Simulation summary

monoclinic AgBa$_2$Cu$_3$O$_4$ [C2/m] by MS2 (remark: doubtful: it includes the strain energy of another functional's geometry) => mixing enthalpy with respect to I41/amd BaCu$_2$O$_2$ and I41/amd BaAg$_2$O$_2$ -3.658 meV atom⁻¹